According to transition-state theory on r2SCAN+rVV10 with PBEsol's prefactor, an isolated W adatom on V(110) (remark: this method missed its lab check on barriers; the slab's magnetism may be an artefact) has a site-to-site jump frequency per path along the easiest direction at 25 °C of 280000 s⁻¹, a site-to-site jump frequency per path along the easiest direction at 100 °C of 6.4e+06 s⁻¹, a site-to-site jump frequency per path along the easiest direction at 250 °C of 2.3e+08 s⁻¹ and a site-to-site jump frequency per path along the easiest direction at 400 °C of 1.6e+09 s⁻¹. According to r²SCAN, an O atom (bonded to 1 In and 2 Ga at 1.85 to 2.14 Å) in amorphous In-Ga-Zn oxide (In:Ga:Zn = 2:3:1) (defect-free, quenched sample 5) (remark: such values missed their lab check; a learned potential made the glass) has a C_Q(¹⁷O) of 4.37 MHz and a quadrupolar asymmetry of 0.77.